Computed values

Task: estimate the DD-PBE0 on HSE06 geometries result for Ge on Ga's site next to Li on Ga's site in wurtzite GaN (P63mc) (charge 0, spin 1/2, about Cs symmetry, nucleus: Li with 3 N at 1.95 to 2.01 Å, part of the defect, 2.43 Å from the atom with the most spin).
Answer: isotropic hyperfine constant a(⁷Li) -6.03 MHz, anisotropic ⁷Li hyperfine constant b (A∥ = a + 2b) 2.49 MHz, C_Q(⁷Li) -0.37 MHz and atomic spin population (Voronoi partitioning) 0.021 electrons

Task: estimate the PBEsol on HSE06 geometries result for Li on Zn's site next to Zn on Ga's site in InGaZnO4 (P2/m) (Ga and Zn ordered in rows, charge -1, spin 1/2, about C1 symmetry, nucleus: Li with 4 O at 1.95 to 1.99 Å, part of the defect, 1.95 Å from the atom with the most spin).
Answer: isotropic hyperfine constant a(⁷Li) -2.65 MHz, anisotropic ⁷Li hyperfine constant b (A∥ = a + 2b) 2.10 MHz, C_Q(⁷Li) -0.03 MHz and atomic spin population (Voronoi partitioning) -0.004 electrons